DFT results

compound, system, theory, remark, mean energy of the majority-spin Ti d level in the conduction band above the valence band edge [eV], "low-energy edge of the majority-spin titanium d level in the conduction band, referenced to the valence band top [eV]", maximum energy of the majority-spin Ti d-like conduction-band resonance above E_VBM [eV], majority-channel occupation of the conduction-band Ti d level [%], fraction on Ti of the Ti d level in the majority-spin conduction band [%]
"GaN:Ti (P63mc, [Ti] = 2.7×10²¹ cm⁻³, 6.25% of Ga sites)", "periodic array of neutral dopants, at the undoped r2SCAN lattice, site symmetry m, no spin-orbit coupling", HSE06 on r²SCAN geometries, "not checked against measurements; another form is close in energy, and other methods may prefer it", 5.50, 4.90, 6.21, 0.0, 58